First-principles data

## amorphous InGaZnO4 of low density (4.75 g/cm³)
r2SCAN results
remark: a learned potential made the glass
share of linked metal-oxygen polyhedra that share a corner: 82 %
share of linked metal-oxygen polyhedra that share an edge: 18 %
share of linked metal-oxygen polyhedra that share a face: 0 %